First-principles data

We ran r2SCAN on a Ga atom (bonded to 4 O at 1.82 to 1.88 Å) (the higher in coupling of 2 such) in amorphous InGaZnO4 generated with a cooling rate of 3 K/ps (defect-free, quenched sample 8) (remark: such values missed their lab check; a learned potential made the glass) and found that its ⁷¹Ga quadrupole coupling constant (C_Q) is 17.1 MHz and its quadrupole asymmetry parameter η is 0.56.

We ran r2SCAN on a Ga atom (with a share of the trapped electrons; neighbours O at 1.90, 1.93 and 1.98 Å; nearest metal Ga at 2.40 Å; 2.52 Å from the defect) at interstitial H (charge -1; as a hydroxyl; nearest metals Zn at 2.5 Å, Ga at 2.5 Å, Ga at 2.6 Å, Ga at 2.8 Å and Ga at 3.2 Å) in a-In–Ga–Zn–O with cation ratio In:Ga:Zn = 2:3:1 (remark: such values missed their lab check; a learned potential made the glass; metals trap two of the electrons, and in HSE06 such forms are almost never as stable as charge +1) and found that its ⁷¹Ga quadrupole coupling constant (C_Q) is 38.4 MHz and its quadrupole asymmetry parameter η is 0.43.

When a Ga atom (bonded to 5 O; 2.39 Å from the defect) at interstitial H (charge +1; as a hydroxyl; nearest metals Ga at 2.4 Å, Ga at 2.4 Å, Zn at 2.4 Å, Ga at 2.7 Å and Zn at 2.9 Å) in a-In–Ga–Zn–O with cation ratio In:Ga:Zn = 1:2:1 is calculated with HSE06 on r2SCAN geometries (remark: such values missed their lab check; a learned potential made the glass; the sign means little, as η is near 1), the ⁷¹Ga quadrupole coupling constant (C_Q) is -5.2 MHz.

When a Ga atom (bonded to 4 O; to 5 O without the defect; 3.50 Å from the defect) at interstitial H (charge -1; as H on metal; nearest metals Zn at 1.6 Å, Ga at 1.8 Å, Ga at 2.7 Å, Ga at 3.4 Å and Ga at 3.4 Å) in a-In–Ga–Zn–O with cation ratio In:Ga:Zn = 1:4:1 is calculated with HSE06 on r2SCAN geometries (remark: such values missed their lab check; a learned potential made the glass; usually not the lowest form at this charge), the ⁷¹Ga quadrupole coupling constant (C_Q) is -15.5 MHz.

When a Ga atom (bonded to 6 O; 2.67 Å from the defect) at interstitial H (charge +1; as a hydroxyl; nearest metals Ga at 2.5 Å, Ga at 2.7 Å, Ga at 2.8 Å, Ga at 2.8 Å and Ga at 2.8 Å) in a-Ga2O3 is calculated with LAK on r2SCAN geometries (remark: such values missed their lab check; a learned potential made the glass), the ⁷¹Ga quadrupole coupling constant (C_Q) is -13.2 MHz.

We ran r2SCAN on a Ga atom (with a share of the trapped electrons; neighbours O at 1.88, 1.95 and 1.98 Å; nearest metal In at 2.60 Å; 2.37 Å from the defect) at interstitial H (charge -1; as a hydroxyl; nearest metals Ga at 2.4 Å, In at 2.7 Å, In at 2.8 Å, In at 2.8 Å and In at 3.2 Å) in amorphous indium gallium oxide with an atomic In:Ga ratio of 2:1 (remark: such values missed their lab check; a learned potential made the glass; it may ionize in a larger cell; metals trap two of the electrons, and in HSE06 such forms are almost never as stable as charge +1) and found that its ⁷¹Ga quadrupole coupling constant (C_Q) is -18.9 MHz and its quadrupole asymmetry parameter η is 0.46.

We ran r2SCAN with semicore states on a Ga atom (bonded to 5 O at 1.87 to 1.99 Å) in amorphous indium gallium oxide with an atomic In:Ga ratio of 1:5 (defect-free, quenched sample 2) (remark: such values missed their lab check; a learned potential made the glass) and found that its ⁷¹Ga quadrupole coupling constant (C_Q) is 17.9 MHz.

When a Ga atom (bonded to 4 O; 3.40 Å from the defect) at an O vacancy (charge +2; the missing O was bonded to 1 In and 3 Zn; nearest metals In at 2.1 Å, Zn at 2.3 Å, Zn at 2.5 Å, Zn at 2.8 Å and Ga at 3.4 Å) in a-In–Ga–Zn–O with cation ratio In:Ga:Zn = 1:1:2 is calculated with LAK on r2SCAN geometries (remark: such values missed their lab check; a learned potential made the glass), the ⁷¹Ga quadrupole coupling constant (C_Q) is -9.3 MHz.

We ran HSE06 on r2SCAN geometries on a Ga atom (bonded to 5 O; to 6 O without the defect; 2.15 Å from the defect) at an O vacancy (charge +2; the missing O was bonded to 2 In, 1 Ga and 1 Zn; nearest metals In at 2.1 Å, Ga at 2.2 Å, Zn at 2.5 Å, Zn at 3.6 Å and In at 3.6 Å) in a-In–Ga–Zn–O with cation ratio In:Ga:Zn = 1:3:2 (remark: such values missed their lab check; a learned potential made the glass) and found that its ⁷¹Ga quadrupole coupling constant (C_Q) is 26.8 MHz.

We ran HSE06 on r2SCAN geometries on a Ga atom (bonded to 5 O; 3.50 Å from the defect) at an O vacancy holding one H (charge +1; as H on metal; the missing O was bonded to 3 Ga; nearest metals Ga at 1.8 Å, Ga at 2.0 Å, Ga at 2.0 Å, Zn at 3.2 Å and Ga at 3.4 Å) in amorphous gallium zinc oxide with an atomic Ga:Zn ratio of 5:1 (remark: such values missed their lab check; a learned potential made the glass; includes a lasting rearrangement of the glass) and found that its ⁷¹Ga quadrupole coupling constant (C_Q) is 37.6 MHz.

We ran r2SCAN on a Ga atom (bonded to 4 O; 3.12 Å from the defect) at interstitial H (charge +1; as a hydroxyl; nearest metals Ga at 2.4 Å, In at 2.7 Å, In at 2.8 Å, Ga at 3.1 Å and Ga at 3.3 Å) in amorphous indium gallium oxide with an atomic In:Ga ratio of 1:1 (remark: such values missed their lab check; a learned potential made the glass) and found that its ⁷¹Ga quadrupole coupling constant (C_Q) is 7.4 MHz and its quadrupole asymmetry parameter η is 0.61.